Computed values

DFT (r2SCAN) predicts that an H atom (neighbours Ga at 1.56 Å (which has 3 O), In at 2.15 Å (5 O); nearest O at 2.69 and 2.75 Å; H at 2.28 Å) at an O vacancy holding two H (charge 0; as two H on metals; the missing O was bonded to 3 Ga; nearest metals Ga at 2.1 Å, Ga at 2.3 Å, Ga at 2.9 Å, Zn at 3.0 Å and Ga at 3.2 Å) in amorphous In-Ga-Zn oxide (In:Ga:Zn = 1:4:1) (remark: such values missed their lab check, which had only other elements; a learned potential made the glass; includes a lasting rearrangement of the glass) has a ²H C_Q of 0.086 MHz and a ηQ of 0.08.
HSE06 on r2SCAN geometries gives an H atom (of a hydroxyl; nearest O at 0.983 and 1.81 Å; its O has Ga at 1.87 Å (which has 4 O), Ga at 1.98 Å (5 O)) at interstitial H (charge +1; as a hydroxyl; nearest metals Ga at 2.4 Å, Ga at 2.5 Å, Ga at 2.8 Å, Ga at 3.0 Å and Ga at 3.1 Å) in amorphous Ga2O3 (remark: such values missed their lab check, which had only other elements; a learned potential made the glass; includes a lasting rearrangement of the glass) a ²H C_Q of 0.238 MHz and a ηQ of 0.07.
DFT (r2SCAN) gives an H atom (neighbours Zn at 1.60 Å (which has 3 O), Zn at 1.73 Å (3 O); nearest O at 2.74 and 2.92 Å) at an O vacancy holding one H (charge -1; as H on metal; the missing O was bonded to 1 In and 2 Zn; nearest metals Zn at 1.7 Å, Zn at 1.9 Å, In at 2.3 Å, Ga at 3.3 Å and Ga at 3.7 Å) in amorphous In-Ga-Zn-O (In:Ga:Zn = 1:2:1) (remark: such values missed their lab check, which had only other elements; a learned potential made the glass; metals trap two of the electrons, and in HSE06 such forms are almost never as stable as charge +1) a ²H C_Q of 0.064 MHz and a ηQ of 0.53.
LAK on r2SCAN geometries predicts that an H atom (neighbours Ga at 1.66 Å (which has 4 O), In at 2.03 Å (4 O), In at 2.37 Å (5 O); nearest O at 2.18 and 2.44 Å) at an O vacancy with one H 2.8 Å away (charge -1; as H on metal; the missing O was bonded to 3 In and 1 Ga; the metals nearest to the vacant site are Ga at 1.4 Å, In at 2.0 Å, In at 2.5 Å, In at 3.6 Å and Ga at 3.9 Å) in amorphous In-Ga-Zn-O (In:Ga:Zn = 3:1:1) (remark: such values missed their lab check, which had only other elements; a learned potential made the glass; metals trap two of the electrons, and in HSE06 such forms are almost never as stable as charge +1) has a ²H C_Q of 0.043 MHz and a ηQ of 0.52.
DFT (r2SCAN) gives an H atom (neighbours In at 1.97 Å (which has 4 O), In at 2.03 Å (5 O); nearest O at 2.64 and 2.78 Å) at an O vacancy holding one H (charge +1; as H on metal; the missing O was bonded to 2 In and 1 Ga; nearest metals In at 2.1 Å, In at 2.3 Å, Ga at 2.7 Å, Zn at 3.0 Å and Ga at 3.2 Å) in amorphous In-Ga-Zn-O (In:Ga:Zn = 2:1:3) (remark: such values missed their lab check, which had only other elements; a learned potential made the glass; includes a lasting rearrangement of the glass) a ²H C_Q of 0.038 MHz and a ηQ of 0.32.
LAK on r2SCAN geometries predicts that an H atom (neighbours Ga at 1.64 Å (which has 3 O), Zn at 1.94 Å (3 O); nearest O at 2.82 and 2.85 Å) at an O vacancy holding one H (charge +1; as H on metal; the missing O was bonded to 1 Ga and 3 Zn; nearest metals Ga at 1.8 Å, Zn at 2.0 Å, Zn at 2.3 Å, Zn at 3.1 Å and Ga at 3.4 Å) in amorphous Ga-Zn oxide (Ga:Zn = 1:2) (remark: such values missed their lab check, which had only other elements; a learned potential made the glass; includes a lasting rearrangement of the glass) has a ²H C_Q of 0.067 MHz and a ηQ of 0.23.
DFT (r2SCAN) predicts that an H atom (neighbours In at 1.81 Å (which has 5 O), In at 2.13 Å (5 O); nearest O at 2.38 and 2.55 Å) at interstitial H (charge -1; as H on metal; nearest metals In at 1.8 Å, In at 2.1 Å, In at 2.8 Å, In at 3.1 Å and In at 3.2 Å) in a-In-Zn-O (cation ratio In:Zn = 5:1) (remark: such values missed their lab check, which had only other elements; a learned potential made the glass; usually not the lowest form at this charge) has a ²H C_Q of 0.057 MHz and a ηQ of 0.14.
LAK on r2SCAN geometries gives an H atom (neighbours Ga at 1.66 Å (which has 4 O), In at 2.10 Å (5 O); nearest O at 2.65 and 2.70 Å) at an O vacancy holding two H (charge +2; as one H on metal and a hydroxyl; the missing O was bonded to 3 In and 1 Ga; nearest metals Ga at 1.8 Å, In at 2.2 Å, In at 2.5 Å, In at 2.8 Å and In at 3.6 Å) in amorphous In-Ga-Zn-O (In:Ga:Zn = 10:1:1) (remark: such values missed their lab check, which had only other elements; a learned potential made the glass; includes a lasting rearrangement of the glass) a ²H C_Q of 0.068 MHz and a ηQ of 0.13.